Calculated properties

ζ-Nb2O5, Cd_Nb defect by r²SCAN => shortest Cd–O bond length, q = +3 2.10 Å, off-center distance of the Cd dopant, charge state +3 0.12 Å, shortest Cd–O bond length, q = +2 2.12 Å, off-center distance of the Cd dopant, charge state +2 0.34 Å, shortest Cd–O bond length, q = +1 2.14 Å, off-center distance of the Cd dopant, charge state +1 0.24 Å
α-Al2O3, vanadium atom occupying an aluminum lattice site, charge -1, spin 3/2, about C3 symmetry, nucleus: Al with 6 O at 1.81 to 1.98 Å, 3.52 Å from the atom with the most spin, mean of 3 alike by PBEsol on HSE06 geometries (remark: the isotropic part lacks core polarization) => isotropic component of the aluminum-27 hyperfine interaction 4.98 MHz, ²⁷Al anisotropic hyperfine constant b (A∥ = a + 2b) 0.56 MHz
monoclinic HfO2 (space group P21/c), Al_Hf-Sn_Hf complex, charge 0, spin 1/2, about C1 symmetry, nucleus: Al with 6 O at 1.85 to 2.11 Å, part of the defect, 2.11 Å from the atom with the most spin by PBEsol on HSE06 geometries (remark: a lower, rearranged state exists; the isotropic part lacks core polarization) => isotropic component of the aluminum-27 hyperfine interaction -15.3 MHz, ²⁷Al anisotropic hyperfine constant b (A∥ = a + 2b) 0.48 MHz
bare Ge(100), with buckled dimers (p(2×2)), surface Ge atom (bonded to 3 Ge, and to C of the adsorbate; 0.5 Å below the adsorbate-free surface's top heavy atom; one of 2 alike) beside intact adsorbed C2H4, coverage 0.78 per nm² by HSE06 ΔSCF on r2SCAN+rVV10 geometries (remark: a 3p hole stands in for the 3d one) => Ge 3d5/2 BE (vs. E_vac of the adsorbate-free surface, one-point calibration to experiment) 33.50 eV, Ge 3d5/2 binding energy shift relative to the substrate peak -0.32 eV
clean Co(0001) surface, Cl atom (in Cl3Si; bonded to Si, and to Co of the surface; one of 2 alike) of the adsorbed product of the step SiCl4 → SiCl3* + Cl*, adsorbate coverage of 1.19 per nm² by PBEsol ΔSCF on r2SCAN+rVV10 geometries (remark: not checked against measurements; the product may have lower forms) => BE(Cl 2p3/2) + Φ(adsorbate-free surface) − BE(Cl 2p3/2, Cl bonded to Si in SiCl4 gas) -2.65 eV
ordered Hf0.5Zr0.5O2 (space group Pc), W_Hf-Va_O complex, polar orthorhombic phase, Hf and Zr in alternate (001) planes, charge 0, spin 1, on the O site with 2 Hf and 2 Zr at a mean 2.19 Å, about C1 symmetry, nucleus: Zr with 7 O at 2.04 to 2.29 Å, 3.46 Å from the atom with the most spin by HSE => N↑ − N↓ in the atom's Voronoi cell 0.005 electrons, s contribution to the site's PAW-sphere spin magnetisation 0.002 electrons, N_d↑ − N_d↓ in the atom's PAW sphere 0.003 electrons
low-density non-crystalline InGaZnO4 (mass density 5.53 g/cm³), O atom (bonded to 1 In and 3 Ga; 2.78 Å from the defect) at an O vacancy with one H 2.7 Å away (charge -1; as H on metal; the missing O was bonded to 1 Ga and 2 Zn; the metals nearest to the vacant site are Ga at 1.4 Å, Zn at 1.8 Å, Ga at 2.9 Å, Zn at 3.4 Å and Ga at 3.7 Å) by LAK on r2SCAN geometries (remark: such values missed their lab check; a learned potential made the glass; metals trap two of the electrons, and in HSE06 such forms are almost never as stable as charge +1) => ¹⁷O NMR quadrupolar coupling parameter C_Q 2.35 MHz
the gas-phase protolysis Zr(OH)2Cl2 + H2O → Zr(OH)3Cl + HCl by ωB97X-D3(BJ) => r(Zr–Cl) of the reacting bond in the first reactant 2.36 Å, first-reactant Mayer bond order for the Zr–Cl bond that undergoes reaction 1.00, q_Hirshfeld(Zr) in the first reactant 0.77 e, r(H-O) for the reacting bond of reactant 2 0.96 Å, Mayer bond order of the second reactant's reacting hydrogen–oxygen bond 1.00